Compound; Symmetry; System; Functional; Remark; Substitution energy [eV]
Sr5As3; P6_3/mcm; Ge on the As site, 1 out of 12; PET-MAD-S 1.6 (machine-learned potential); -; 1.4
SnS2; I4_1/amd; Ca on the Sn site, 1 out of 8; HSE06; doubtful: it includes the strain energy of another functional's geometry; 0.2